formula	symmetry	theory	result
SrCa4Zn5	P4/mmm	DFT-r2SCAN	Sr 4d projected DOS at the Fermi level (states/eV per Sr atom) 0.79; Ca 3d projected DOS at the Fermi level (states/eV per Ca atom) 0.61; Zn 3d projected DOS at the Fermi level (states/eV per Zn atom) 0.005
CoRuSe2	P-4m2	r2SCAN+rVV10	Co 3d projected DOS at the Fermi level (states/eV per Co atom) 0.46; Ru 4d projected DOS at the Fermi level (states/eV per Ru atom) 0.44; Se 4p projected DOS at the Fermi level (states/eV per Se atom) 0.22
Y2Ni12P7	P-6	DFT-r2SCAN	Y 4d projected DOS at the Fermi level (states/eV per Y atom) 0.42; Ni 3d projected DOS at the Fermi level (states/eV per Ni atom) 0.54; P 3p projected DOS at the Fermi level (states/eV per P atom) 0.28
Y2ScAgO	P4/mmm	DFT-r2SCAN	Y 4d projected DOS at the Fermi level (states/eV per Y atom) 1.13; Sc 3d projected DOS at the Fermi level (states/eV per Sc atom) 1.23; Ag 4d projected DOS at the Fermi level (states/eV per Ag atom) 0.13; O 2p projected DOS at the Fermi level (states/eV per O atom) 0.024
YPd6Al	P4/mmm	DFT-r2SCAN	Y 4d projected DOS at the Fermi level (states/eV per Y atom) 0.38; Pd 4d projected DOS at the Fermi level (states/eV per Pd atom) 0.58; Al 3p projected DOS at the Fermi level (states/eV per Al atom) 0.16
ScZrCoGe2	C2/m	DFT-r2SCAN	Sc 3d projected DOS at the Fermi level (states/eV per Sc atom) 0.35; Zr 4d projected DOS at the Fermi level (states/eV per Zr atom) 0.62; Co 3d projected DOS at the Fermi level (states/eV per Co atom) 0.64; Ge 4s projected DOS at the Fermi level (states/eV per Ge atom) 0.009; Ge 4p projected DOS at the Fermi level (states/eV per Ge atom) 0.13
Fr3ZnF6	Fm-3m	DFT-r2SCAN	Zn 3d projected DOS at the Fermi level (states/eV per Zn atom) 0.87; F 2p projected DOS at the Fermi level (states/eV per F atom) 0.43
Rh5InAl4	P4/mmm	DFT-r2SCAN	Rh 4d projected DOS at the Fermi level (states/eV per Rh atom) 0.33; In 5s projected DOS at the Fermi level (states/eV per In atom) 0.011; In 5p projected DOS at the Fermi level (states/eV per In atom) 0.20; Al 3p projected DOS at the Fermi level (states/eV per Al atom) 0.13